r2SCAN with HSE06 band edges predicts that a missing Sr atom in orthorhombic Sr2ScGaO5 (remark: further charges may be stable) has an unpaired-spin count for q = +2 of 0.00, an unpaired-spin count for q = 0 of 0.00, an unpaired-spin count for q = -1 of 1 and an unpaired-spin count for q = -2 of 0.00.
DFT-HSE06 predicts that interstitial H in PdSeO3 (P2_1/m) has a transition level ε(+1/0) measured from the VBM of 1.20 eV, a donor ionization energy (+1/0) of 1.64 eV, an acceptor ionization energy (0/−1) of 2.60 eV and a transition level ε(0/−1) measured down from the CBM of 0.24 eV.
DFT-r2SCAN predicts that a neutral missing Sn atom in orthorhombic SnWO4 (Sn-rich) has a ΔE_f of 3.1 eV.
DFT-HSE06 predicts that an In-on-Cu antisite defect in CuInW2O8 (C2/c) (remark: further charges may be stable) has a transition level ε(+2/+1) measured from the VBM of 1.15 eV and a transition level ε(+2/+1) measured down from the CBM of 0.53 eV.
r2SCAN with HSE06 band edges predicts that interstitial Ga in wolframite-type GaTaO4 (P2/c) (remark: further charges may be stable) has an unpaired-spin count for q = +3 of 0.00, an unpaired-spin count for q = +2 of 1 and an unpaired-spin count for q = +1 of 0.00.
DFT-HSE06 predicts that a native O interstitial in AgNb3O8 (Ibam) has a transition level ε(+1/0) measured from the VBM of 0.75 eV, a donor ionization energy (+1/0) of 2.29 eV, a transition level ε(0/−2) measured from the VBM of 1.83 eV and a transition level ε(0/−2) measured down from the CBM of 1.21 eV.
r2SCAN with HSE06 band edges gives a Sb atom occupying a Te lattice site in Y6TeO12 (R-3) (remark: further charges may be stable) a no-phonon line energy for electron trapping by the defect in charge state 0 of 3.67 eV, an E_rel (e⁻ capture at q = 0) of 1.23 eV, an average vibrational quantum for electron capture by a centre of charge 0 of 52 meV, a lower limit of the Huang-Rhys parameter for electron capture at q = 0 of 23.6, a classical nonradiative multiphonon (NMP) barrier for electron capture in charge state 0 of 1.21 eV and a luminescence peak if a centre of charge 0 captures an electron radiatively of 2.44 eV.
r2SCAN+rVV10 gives Hf2SbTe2 (R-3m) a volume of 28 A^3/atom.
r2SCAN with HSE06 band edges predicts that a Cd-on-Zn antisite defect in Mg2CdZnS4 (I-42m) (in the growth that favours it most) has a formation energy E_f of the defect with charge +2 for a Fermi level at the top of the valence band of 0.32 eV and a formation energy E_f of the defect with charge 0 for a Fermi level at the top of the valence band of 0.06 eV.
r2SCAN+rVV10 predicts that a (001)-oriented Ba3Cu2As4 surface (C2/m) (As termination above Ba) has a surface energy σ of 0.7 J/m^2.
DFT-r2SCAN predicts that a neutral missing Bi atom in Aurivillius-phase SrBi2Ta2O9 (Cmc2_1) (Bi-rich) has a formation energy without structural relaxation of 9.09 eV and a net magnetic moment change Δμ of 1 μ_B.
DFT-r2SCAN predicts that a (010)-oriented Zr3InC surface (Cmcm) (a half-occupied layer of In termination above 2 Zr) has a surface energy σ of 1.6 J/m^2.
r2SCAN+U+rVV10 gives KHgCoCl6 (C2) a net magnetic moment μ of 0.0 μB/atom.
DFT-HSE06 predicts that a native S interstitial in Sr3B2S6 (C2/c) (remark: further charges may be stable) has a transition level ε(0/−2) measured from the VBM of 1.79 eV and a transition level ε(0/−2) measured down from the CBM of 1.51 eV.
RPA+ on HSE06's orbitals gives N_i diffusion in ordered ferroelectric HfZrO4 (3+ charge state) (remark: this method missed its lab check) an activation energy for migration along [1 -1 0] of 1.15 eV.
r2SCAN with HSE06 band edges gives interstitial H in ZnGa4As4S (R3m) (in the growth that favours it most) a defect formation energy with E_F halfway between the VBM and CBM of 1.98 eV.
DFT-HSE06 gives a Zn-on-In antisite defect in ZnInAlO4 (Cmcm) (remark: further charges may be stable) an acceptor ionization energy (0/−1) of 0.68 eV and a transition level ε(0/−1) measured down from the CBM of 2.65 eV.
r2SCAN with HSE06 band edges gives a native Be interstitial in RbZnBe3F9 (P-6c2) (remark: further charges may be stable) a zero-phonon energy for hole capture at a centre of charge +1 of 5.66 eV, a Franck–Condon relaxation energy on hole trapping by the +1 charge state of 2.42 eV, an average phonon energy for hole capture in charge state +1 of 57 meV, a classical barrier height E_b for nonradiative h⁺ capture at q = +1 of 1.08 eV, a photoluminescence peak energy for radiative recombination of a valence-band hole with the defect in charge state +1 of 3.24 eV and a full width at half maximum of the emission band at 300 K for hole capture at charge +1 of 0.98 eV.
DFT-r2SCAN predicts that Ti3GeO7 (P2_1/m) has an energy above the convex hull of 79 meV per atom, a cohesive energy of the solid of 6.33 eV/atom and a density of 4.21 g/cc.
DFT-r2SCAN gives the (10-10) surface of NaY3SiS7 (P63) (ending in half a plane of Na over S, from the bulk band edges) an electron affinity χ of 1.7 eV.
r2SCAN with HSE06 band edges gives a N atom occupying an O lattice site in SrAu2O4 (I4_1/a) (in equilibrium with the phases into which the crystal would decompose) a defect formation energy with E_F halfway between the VBM and CBM of 3.52 eV.
DFT-HSE06 predicts that a phosphorus–indium divacancy in cubic InP (F-43m) (remark: v_In(0) can rearrange into a lower defect; the host may rearrange around v_In(0); v_In can rearrange into a lower defect) has a pairing energy (energy cost of separating the pair) for p-type limit, E_F = E_v of 1.48 eV and a pairing energy (energy cost of separating the pair) for neutral defects of 2.98 eV.
DFT-HSE06 predicts that As on Te's site next to In on Cd's site in zinc-blende CdTe (F-43m) (remark: shallow levels aren't counted) has an equilibrium charge state over the whole gap of 0 e.
DFT-r2SCAN gives the (10-14) surface of La2OSeF2 (R-3m) (ending in F over La) an outward relaxation of surface F atoms relative to the slab center of 0.05 Å.